DFT results

* orthorhombic YbNiInGa (001) surface (#62): r²SCAN r²SCAN adsorption energy E<sub>ads</sub> of molecularly adsorbed H<sub>2</sub> -0.12 eV
* orthorhombic FeRuGa<sub>6</sub> (021) surface (#65): r²SCAN r²SCAN adsorption energy E<sub>ads</sub> of molecularly adsorbed H<sub>2</sub> -0.81 eV
* triclinic Ca<sub>2</sub>Zr<sub>3</sub>O<sub>8</sub> (02-1) surface (#2): r²SCAN r²SCAN adsorption energy E<sub>ads</sub> of molecularly adsorbed H<sub>2</sub> -0.15 eV
* rhombohedral ScTiN<sub>2</sub> (10-14) surface (#166): r²SCAN r²SCAN adsorption energy E<sub>ads</sub> of molecularly adsorbed H<sub>2</sub> -0.11 eV
* monoclinic SrReO<sub>4</sub> (11-1) surface (#14): r²SCAN r²SCAN adsorption energy E<sub>ads</sub> of molecularly adsorbed H<sub>2</sub> -0.10 eV
* orthorhombic Sc<sub>4</sub>TeS<sub>2</sub> (130) surface (#63): r²SCAN r²SCAN adsorption energy E<sub>ads</sub> of molecularly adsorbed H<sub>2</sub> -0.21 eV
* Pr5InAs4 (Cmcm), (010) surface: r²SCAN r²SCAN adsorption energy E<sub>ads</sub> of molecularly adsorbed H<sub>2</sub> -0.10 eV
* SrLaSiO3N (Pnma), (001) surface: r²SCAN r²SCAN adsorption energy E<sub>ads</sub> of molecularly adsorbed H<sub>2</sub> -0.08 eV
* orthorhombic Ho<sub>4</sub>GaSbS<sub>9</sub> (010) surface (#41): r²SCAN r²SCAN adsorption energy E<sub>ads</sub> of molecularly adsorbed H<sub>2</sub> -0.21 eV
* MnRh2O4 (Fd-3m), (111) surface: r²SCAN r²SCAN adsorption energy E<sub>ads</sub> of molecularly adsorbed H<sub>2</sub> -1.02 eV
* hexagonal WReO<sub>6</sub> (0001) surface (#191): r²SCAN r²SCAN adsorption energy E<sub>ads</sub> of molecularly adsorbed H<sub>2</sub> -0.12 eV
* monoclinic K<sub>2</sub>CaSnO<sub>4</sub> (10-1) surface (#13): r²SCAN r²SCAN adsorption energy E<sub>ads</sub> of molecularly adsorbed H<sub>2</sub> -0.10 eV
* tetragonal Pd<sub>3</sub>As (100) surface (#86): r²SCAN r²SCAN adsorption energy E<sub>ads</sub> of molecularly adsorbed H<sub>2</sub> -0.48 eV
* rhombohedral Sc<sub>7</sub>AlO<sub>12</sub> (21-31) surface (#148): r²SCAN r²SCAN adsorption energy E<sub>ads</sub> of molecularly adsorbed H<sub>2</sub> -0.23 eV
* rhombohedral Y<sub>13</sub>HfGe<sub>7</sub>Se<sub>7</sub> (3-1-24) surface (#146): r²SCAN r²SCAN adsorption energy E<sub>ads</sub> of molecularly adsorbed H<sub>2</sub> -0.35 eV
* LiMgNiZn3 (P63mc), (10-10) surface: r²SCAN r²SCAN adsorption energy E<sub>ads</sub> of molecularly adsorbed H<sub>2</sub> -0.05 eV